{"compound": "Rb7Fe2F11 (rubidium iron fluoride)", "space_group": "I4/mmm", "method": "r2SCAN+U", "formation energy per atom [eV per atom]": -2.84}
{"compound": "Ba2CrTcO6 (barium chromium technetium oxide)", "space_group": "R-3m", "method": "r2SCAN+U", "calculated E_gap [eV]": 0.00}